{"formula": "atomic Br adsorbed on Mo(110)", "xc": "rev-vdW-DF2", "remark": "this method missed its lab check", "chemisorption or physisorption energy (negative if bound) [eV]": -4.06, "formation energy relative to HBr(g) and H₂(g) [eV]": -2.37}
{"formula": "gas-phase reaction Rh(CH2CHCHCH2)Cp → Rh(CH2CHCHCH)Cp + H", "xc": "a collision-limit estimate on r2SCAN-D4//PBE0-D3(BJ) with Lindemann falloff", "remark": "not checked against measurements", "log10 of the upper limit to the rate constant in s⁻¹ at 300 °C in 100 Pa of N₂": -18.0}
{"formula": "gas-phase reaction GaCl2(OiPr) → GaHCl2 + Me2CO", "xc": "PBE0-D3(BJ)", "remark": "not checked against measurements", "enthalpy of reaction at 298 K [kJ/mol]": 93.1, "entropy change of the reaction at 298 K and 1 bar [J/(mol K)]": 172}
{"formula": "non-crystalline Si₃N₄ with 4.3 surface NH₂ and 4.3 surface NH per square nanometer", "case": "reaction N-H* + SiMe(NMe2)3 → N-SiMe(NMe2)2* + HNMe2 (SiMe(NMe2)3 = tris(dimethylamino)(methyl)silane), 1.16 nm² cell", "xc": "HSE06-D3(BJ)//r2SCAN+rVV10", "remark": "r2SCAN+rVV10 missed its lab check on barriers; its edge-sharing tetrahedra may be unusually reactive; one patch of a glass that a learned potential made; the slab has a lower form", "ΔE‡ (from the adsorbed state) [eV]": 1.56, "apparent barrier (transition state vs. separated reactants) [eV]": 0.68}
{"formula": "wurtzite-type GaN with scandium substituted on 41.7% of the cation sites", "case": "(0001) film at +2% biaxial strain, one quasi-random Ga28Sc20N48 cell, uniform polarization reversal through the layered hexagonal structure", "xc": "r2SCAN+rVV10", "transition-state volume per cation [Å³]": 23.27, "c/a ratio at the transition state": 1.368, "calculated band gap (at the transition state) [eV]": 2.10}
{"formula": "fluorinated α-Al₂O₃(0001), θ(F) = 10.2 nm⁻²", "case": "reaction Al* + 3 F* + Hhfac(g) → Al vacancy + AlF2(hfac)(g) + HF(g) at a top Al atom (originally bonded to 3 F and 3 O), in a rebuilt form of the surface, 1.37 nm² cell", "xc": "rev-vdW-DF2//r2SCAN+rVV10", "remark": "r2SCAN+rVV10 missed its lab check on which materials etch; the starting site has a lower form; the surface has many rebuilt forms, and lower ones may exist", "overall energy of reaction per atom etched [eV]": 3.22}
{"formula": "wurtzite BeO", "case": "stress-free", "xc": "GGA-PBEsol", "remark": "not checked against measurements", "ε⊥^S (static, E ⊥ c)": 6.85, "clamped static relative permittivity along the c axis": 7.66, "high-frequency dielectric constant perpendicular to the c axis": 3.12, "ε∞ (E ∥ c)": 3.19}
{"formula": "interstitial O in a W(110)/m-HfO₂(010)/W(110) stack", "case": "10.2 Å from the electrode's outer plane at interface 2, in the monoclinic HfO2, 9.4×10¹³ per cm²", "xc": "HSE06 hybrid DFT", "remark": "one site in one model; a lone defect's would differ; only one void was searched; not checked against measurements", "E_f at the electrode's EF (O₂ molecule reference) [eV]": -1.21}
{"formula": "the reaction NH* → H* + N* on Si/Ti-terminated Ti5Si3(0001)", "xc": "RPBE//rev-vdW-DF2", "remark": "not checked against measurements; its magnetic state may differ from rev-vdW-DF2's; the program warned about an electronic state", "energy of reaction with all species adsorbed separately [eV]": -1.08}
{"formula": "gas-phase electron-impact dissociative ionization e + VO(NH₂)₂ → VO(NH₂)⁺ + NH₂ + 2e", "xc": "ωB97M-V//ωB97X-D3(BJ)", "remark": "not checked against measurements", "thermochemical threshold at 0 K [eV]": 11.47}
{"formula": "a 3-atom Mo cluster on Si(111), with one H on each top Si atom", "case": "lowest form found, including any reaction with the surface", "xc": "r2SCAN+rVV10", "remark": "this method missed its lab check; it reacts with the surface, and a lower structure may well be missing", "island binding energy per atom with respect to well-separated adatoms (> 0 if bound) [eV]": 1.13, "E/atom above the bulk metal [eV]": 2.44, "E_bind per atom, free-atom reference (positive = stable) [eV]": 3.55}
{"formula": "underdense amorphous InGaZnO₄ of density 5.53 g/cm³", "case": "In atom (bonded to 5 O; to 4 O without the defect; 2.98 Å from the defect) at interstitial H (charge -1; as a hydroxyl; nearest metals Ga at 2.6 Å, Ga at 2.7 Å, Zn at 2.8 Å, In at 2.9 Å and In at 3.0 Å)", "xc": "LAK on r2SCAN geometries", "remark": "such values missed their lab check, which had only other elements; a learned potential made the glass; metals trap two of the electrons, and in HSE06 such forms are almost never as stable as charge +1; includes a lasting rearrangement of the glass", "C_Q(¹¹⁵In) [MHz]": -170}
{"formula": "CH₃NCHO* dissociation to CH₃NCO* + H* at the (111) surface of copper", "xc": "rev-vdW-DF2", "remark": "not checked against measurements", "energy of reaction with all species adsorbed separately [eV]": 0.86}
{"formula": "LaAlO₃ perovskite", "case": "(001) film at +1% biaxial strain, space group Imma, pseudocubic axes a ≤ b, single domain at 0 K and fixed strain", "xc": "r2SCAN+rVV10 with PBEsol's Born charges and ε∞", "remark": "not checked against measurements", "orientationally averaged static dielectric constant": 27.4, "static εr perpendicular to the film surface": 24.9, "static εr (E ∥ a)": 28.7, "static εr along b": 28.7, "c-axis static κ": 24.9}
{"formula": "In-Ga-Zn oxide (amorphous, 1:3:2 metal atomic ratio)", "case": "Ga atom (bonded to 4 O; 3.66 Å from the defect) at an O vacancy holding one H (charge -1; as H on metal; the missing O was bonded to 1 Ga and 3 Zn; nearest metals Ga at 1.6 Å, Zn at 1.6 Å, Ga at 2.0 Å, Ga at 3.2 Å and Ga at 3.3 Å)", "xc": "r2SCAN meta-GGA", "remark": "such values missed their lab check; a learned potential made the glass; it may ionize in a larger cell; metals trap two of the electrons, and in HSE06 such forms are almost never as stable as charge +1", "⁷¹Ga C_Q [MHz]": 14.1, "asymmetry ηQ of the quadrupole coupling tensor": 0.56}
{"formula": "gaseous ZrH2", "case": "name: zirconium dihydride", "xc": "CCSD(T)//ωB97X-D3(BJ)", "remark": "not checked against measurements", "first vertical ionization energy [eV]": 7.02, "adiabatic IP [eV]": 6.97, "adiabatic electron affinity (EA_a) [eV]": 0.86, "anion vertical detachment energy [eV]": 0.88}
{"formula": "monoclinic Ga₂O₃", "case": "(Vac(O)–Sn(Ga)) defect complex, charge +1, on the O site with 3 Ga at 1.84 to 1.94 Å and the Ga site with 4 O at 1.84 to 1.87 Å, atom: Ga with 5 O at 1.91 to 2.03 Å, 2.1 Å from the defect", "xc": "r2SCAN ΔSCF", "remark": "such values missed their lab check, which had only other elements", "Ga 2p core-level shift relative to the same site in the perfect crystal [eV]": 0.65, "Ga 2p XPS chemical shift vs. the mean of all gallium sites in the defect-free crystal [eV]": 0.61, "initial-state contribution to the Ga 2p core-level shift relative to the same site in the perfect crystal [eV]": 0.89, "final-state term of the Ga 2p CLS (referenced to the equivalent site in the defect-free bulk) [eV]": -0.24}
{"formula": "gaseous GaH2(OtBu)", "case": "name: (tert-butoxo)dihydridogallium", "xc": "B2GP-PLYP-D3(BJ)//ωB97X-D3(BJ)", "remark": "not checked against measurements", "first vertical ionization energy [eV]": 9.92, "adiabatic IP [eV]": 9.07, "adiabatic electron affinity (EA_a) [eV]": 0.17, "anion vertical detachment energy [eV]": 1.08}
{"formula": "cubic BAs", "case": "Co(B) center, charge -1, 3 unpaired electrons, no free-carrier scattering", "xc": "r2SCAN + T-matrix and Boltzmann transport", "remark": "this method missed its lab check on dopants that give free carriers; leaves out scattering by the defect's spin or reorientation", "lattice heat conductivity for 1 × 10¹⁷ defects per cubic centimetre at 300 K [W/m-K]": 1420, "lattice thermal conductivity at 300 K for a defect concentration of 1 × 10¹⁸ cm⁻³ [W/m-K]": 1190, "kL (300 K, defect conc. 1e19 cm⁻³) [W/m-K]": 559, "lattice thermal conductivity (LTC) with 1 × 10^20 defects/cm^3 at T = 300 K [W/m-K]": 163, "κ_lat(300 K) at a defect concentration of 1×10²¹ cm⁻³ [W/m-K]": 56.6}
{"formula": "La₂IrIn₈", "sg": "P4/mmm", "case": "r2SCAN structure", "xc": "HSE06 + Boltzmann transport with a constant relaxation time", "remark": "the same calculation in r2SCAN missed its lab check on Hall coefficients for a constant mean free path; so anisotropic that a polycrystal's value can lie far from the mean", "ordinary Hall coefficient R0 at 295 K in a weak field parallel to a (negative for electron-like carriers) [×10⁻¹⁰ m³/C]": -3.24, "ordinary Hall resistivity per unit field ρH/B at 295 K for weak B along c (negative for electron-like conduction) [×10⁻¹⁰ m³/C]": -4.68, "low-field ordinary Hall constant at 295 K, averaged over field directions (positive if hole-like) [×10⁻¹⁰ m³/C]": -3.72}
{"formula": "HfO₂/SiO₂ bilayer on (110) silicon", "case": "mean line of the regular O atoms inside the amorphous SiO2 on the channel's lower face in a stack", "xc": "r2SCAN ΔSCF on HSE06 geometries", "remark": "one small model of the interface; includes this model's interface dipole", "O 1s core-level shift relative to the mean binding energy inside the amorphous SiO₂ on the channel's top face [eV]": -0.11}
{"formula": "In-Ga-Zn oxide (amorphous, 10:1:1 metal atomic ratio)", "case": "O atom (bonded to 5 In; to 4 In without the defect; 2.43 Å from the defect) at an O vacancy (charge +2; the missing O was bonded to 3 In; nearest metals In at 1.7 Å, In at 2.3 Å, In at 2.4 Å, In at 3.1 Å and In at 3.3 Å)", "xc": "HSE06 on r2SCAN geometries", "remark": "such values missed their lab check; a learned potential made the glass; includes a lasting rearrangement of the glass", "NQCC C_Q for ¹⁷O [MHz]": -1.53}
{"formula": "gas-phase dissociation Co2(CO)8⁻ (rearranged) → Co(CO)4⁻ + Co(CO)4", "xc": "ωB97M-V//ωB97X-D3(BJ)", "remark": "not checked against measurements; the double hybrid and the other functionals disagree; spin-contaminated", "0 K dissociation energy [eV]": 0.32}
{"formula": "gaseous SiH3Me", "xc": "PBE0-D3(BJ)", "Si-H bond length (central atom to ligand) [Å]": 1.487, "Si-C bond length (central atom to ligand) [Å]": 1.870, "IAO partial charge of the central Si atom [e]": 0.65, "atoms-in-molecules (AIM) charge of the central Si atom [e]": 2.72}
{"formula": "clean 2×1 surface of pseudomorphic Si₀.₇₅Ge₀.₂₅(001) with the Si in-plane lattice parameter (in-plane strain −1.0%)", "case": "reaction GeH4(g) → GeH3* + H* (dissociative adsorption) at the two atoms of one dimer (bare Si and bare Si), 2.36 nm² cell", "xc": "rev-vdW-DF2//r2SCAN+rVV10", "remark": "not checked against measurements; one random arrangement of the alloy", "ΔE_ads before reaction (negative if bound) [eV]": -0.35, "energy of the product relative to the separated reactants [eV]": -2.10}
{"formula": "AlH3(N(CH3)3) adsorbed on Al-terminated θ-CuAl2(001) precovered with 8.2 Cl per nm²", "case": "1.46 nm² cell", "xc": "rev-vdW-DF2", "remark": "the surface itself rearranges", "shortest adsorbate-surface Al-Al bond length [Å]": 2.93, "nearest surface Al distance from adsorbate H [Å]": 1.73, "d_Al–N of the adsorbed species [Å]": 2.02, "d_C–N of the adsorbed species [Å]": 1.49, "d_max(Al-H) within the adsorbate [Å]": 1.72}
{"formula": "bare TiN(100)", "case": "reaction Mo(PhEt)2 → Mo(PhEt)* + PhEt* (Mo(PhEt)2 = bis(ethylbenzene)molybdenum) at a full inhibitor layer of ethanol (bound by EtOH → C2H5O* + ½ H2; 6.7 per nm²), 1.78 nm² cell, gas at 10 Pa", "xc": "transition-state theory on r2SCAN+rVV10", "remark": "not checked against measurements; a structure isn't fully relaxed; a surface atom is drawn up, over an unknown barrier; from a constrained structure, not a true saddle; its electronic state is in doubt; the final products' energy is unknown; with estimated vibrations", "log₁₀ of the net reaction rate per surface site (s⁻¹) at 150 °C, side reactions ignored": -91.4, "log₁₀ of the net reaction rate per surface site (s⁻¹) at 250 °C, side reactions ignored": -74.3, "log₁₀ of the net reaction rate per surface site (s⁻¹) at 350 °C, side reactions ignored": -62.6}
{"formula": "gas-phase dissociation Zr(iPr)(OMe)3⁺ → Zr(OMe)3⁺ + iPr", "xc": "ωB97M-V//ωB97X-D3(BJ)", "remark": "not checked against measurements", "0 K dissociation energy [eV]": 1.42}
{"formula": "gas-phase dissociation GePhCl3 → GePhCl2 + Cl", "xc": "ωB97M-V//ωB97X-D3(BJ)", "remark": "not checked against measurements", "bond dissociation energy at 0 K [eV]": 3.97}
{"formula": "fluorinated rutile SnO2(110), with 4.7 terminal F and 4.7 bridging F per nm²", "case": "band of the Sn-F stretch of F bonded to Sn (6 modes per cell), 1.3 nm² cell", "xc": "r2SCAN+rVV10", "remark": "such values missed their lab check in r2SCAN+rVV10", "min. harmonic freq. in the band [cm⁻¹]": 636, "position of the band's highest-lying mode in the harmonic approximation [cm⁻¹]": 659}
{"formula": "diamond-cubic Ge", "sg": "Fd-3m", "case": "(Fᵢ–Vac(Ge)) defect complex, at the measured lattice, charge -2, spin 1/2, about C1 symmetry, nucleus: Ge with 3 Ge at 2.46 to 2.52 Å and 1 F at 2.60 Å, with the most spin", "xc": "r2SCAN on HSE06 geometries", "remark": "probably depends on the cell's size; sensitive to the k-mesh", "Voronoi atomic spin population ρ [electrons]": 0.205}
{"formula": "H/Si₀.₅Ge₀.₅(100)-(2×1) with 1 H on every dimer atom", "case": "reaction Si-H* + BCl3 → Si-BCl2* + HCl (ligand exchange on a hydrogen-ended surface), 1.22 nm² cell", "xc": "transition-state theory on ωB97M-V//r2SCAN+rVV10", "remark": "not checked against measurements; one random arrangement of the alloy", "log10 of the gas-surface reaction rate in s⁻¹ per free site at a reactant gas pressure of 1 Torr and 100 °C": -17.1, "log10 of the gas-surface reaction rate in s⁻¹ per free site at a reactant gas pressure of 1 Torr and 200 °C": -13.1, "log10 of the gas-surface reaction rate in s⁻¹ per free site at a reactant gas pressure of 1 Torr and 300 °C": -10.4, "log10 of the gas-surface reaction rate in s⁻¹ per free site at a reactant gas pressure of 1 Torr and 400 °C": -8.5, "base-10 logarithm of the rate constant (s⁻¹) at 100 °C, with the adsorbed state as the initial state": -10.5, "base-10 logarithm of the rate constant (s⁻¹) at 200 °C, with the adsorbed state as the initial state": -5.7}